We ran r²SCAN+rVV10 on F-43m InSb(110) on C2/c BiO2(11-1) and found that its work of separation is 1.57 J/m², its shortest distance across is 1.87 Å and its interface dipole is -0.79 eV.